{"compound": "Pb3 Si2 Zn1", "space_group": "Pn3̄m", "method": "TM", "remark": "doubtful", "DOS within ~0.4 eV of E_F [states/eV per atom]": 0.506}
{"compound": "Pt1 S1 Se1", "space_group": "C2/m", "system": "nanosheet, 4-layer-thick film", "method": "HSE06+D3", "calculated minimum direct band gap [eV]": 1.390}
{"compound": "Nb2CrFe3", "space_group": "P63/mmc", "system": "Hf substituting for Nb, 1 in 12", "method": "DFT (PBEsol)", "ΔE_sub [eV]": -0.2}
{"compound": "Ge1 Ni3 Pd1 Si3", "space_group": "R3", "system": "lithium-on-palladium substitution, substitution level 1/4", "method": "SG4", "DOS within ~0.4 eV of E_F [states/eV per atom]": 0.406}
{"compound": "Ge4 Ir1 Rh3 Y2", "space_group": "P4̄m2", "system": "neutral interstitial iridium, supercell of 30 atoms", "method": "r2SCAN meta-GGA", "DOS within ~0.4 eV of E_F [states/eV per atom]": 0.404}
{"compound": "Ca3ZnAl3Ge2", "space_group": "P-62m", "system": "(10-10) surface, 6.0 Å film", "method": "MACE-MPA-0 (machine-learned potential)", "surface energy per unit area [J/m2]": 0.9}
{"compound": "CrB-type WB", "system": "rhenium-on-tungsten substitution, substitution level 1/14", "method": "HSE06 hybrid DFT", "ΔE_sub [eV]": 0.5}
{"compound": "S3 Sb4 Te3", "space_group": "P2/m", "method": "rVV10", "bulk modulus [GPa]": 35}
{"compound": "YFeF6", "space_group": "Fm-3m", "method": "HSE06 hybrid DFT", "calculated band gap [eV]": 5.3}
{"compound": "S3 Zr1", "space_group": "P2₁/m", "system": "aluminum-on-zirconium substitution, substitution level 1/8", "measured": "undoped S3 Zr1 (monoclinic, P21/m): optical gap = 2.17 eV (single crystal, optical transmission)", "method": "DSH", "remark": "doubtful", "calculated widest DOS gap near the Fermi level E_F [eV]": 0.961}
{"compound": "Au4 W1", "space_group": "I4/m", "method": "DFT (PBEsol)", "spectral reflectance at 589 nm [%]": 50.73, "extinction coefficient at 589 nm": 2.800}
{"compound": "TiNbAl6", "space_group": "C2/m", "system": "(010) surface, 7.6 Å film", "method": "r2SCAN meta-GGA", "mean nearest-neighbour distance [angstrom]": 2.680, "distance between the top and bottom atomic planes of the slab [angstrom]": 5.785, "minimum distance between any two atoms [angstrom]": 2.657}